DFT (PBEsol) predicts that a neutral Cr-on-Hf antisite in cubic ordered Hf0.5Ti0.5Cr2 (space group No. 216) (pure-element reservoirs, 24-atom supercell) has an E_form of 1.33 eV.
hybrid DFT (HSE06) gives a neutral Rh-site vacancy (5-fold site) in tetragonal Rh2YAs2 (space group No. 129) (pure-element reservoirs, 30-atom supercell) (remark: doubtful: it includes the strain energy of another functional's geometry) an E_form of 1.57 eV.
MS1 gives a neutral Co-on-Sb antisite (site 2 of 3) in Co4AsSb3 (space group Pmm2) (32-atom cell, from the pure elements) (remark: doubtful: it includes the strain energy of another functional's geometry) an E_form of 1.12 eV.
SCAN+rVV10 gives a neutral Sn vacancy (site 3 of 6) in Sn6Ge3Si (space group Cm) (30-atom cell, from the pure elements) (remark: doubtful: it includes the strain energy of another functional's geometry) an E_form of 1.48 eV.
PET-MAD-S 1.6 (machine-learned potential) predicts that a neutral Pt-site vacancy in tetragonal PtIr3 (space group No. 123) (supercell of 48 atoms, under iridium-rich conditions) has an E_form of 1.53 eV.
hybrid DFT (HSE06) gives a neutral Cu-site vacancy in rhombohedral CuAu3Mg4 (space group No. 166) (pure-element reservoirs, 32-atom supercell) (remark: doubtful: it includes the strain energy of another functional's geometry) an E_form of 0.10 eV.
DFT-LDA gives a neutral Sr vacancy in BaSrSiO4 (space group P21/m) (28-atom cell, from the pure elements) (remark: doubtful: it includes the strain energy of another functional's geometry) an E_form of 9.70 eV.
PET-OMAD-S (machine-learned potential) gives a neutral Sc vacancy (site 1 of 3) in YSc5S6 (space group C2/m) (36-atom cell, from the pure elements) an E_form of 1.68 eV.
DFT-LDA predicts that a neutral Ru-on-Pt antisite (next to 8 Al and 2 Cu) in tetragonal Al8CuPt2Ru (space group No. 89) (pure-element reservoirs, 24-atom supercell) has an E_form of 0.87 eV.
DFT (PBEsol) gives a neutral Co-site vacancy (site 3 of 3) in hexagonal PdCo7 (space group No. 187) (supercell of 24 atoms, under cobalt-rich conditions) an E_form of 1.99 eV.
DFT-LDA predicts that a neutral N interstitial defect in rhombohedral Al6Ga2Ag3 (space group No. 166) (pure-element reservoirs, 44-atom supercell) (remark: doubtful: it includes the strain energy of another functional's geometry) has an E_form of -2.08 eV.
DFT (r2SCAN) gives a neutral Nb vacancy (site 1 of 2) in Hf2Nb2TiC5 (space group R3m) (40-atom cell, from the pure elements) an E_form of 7.16 eV.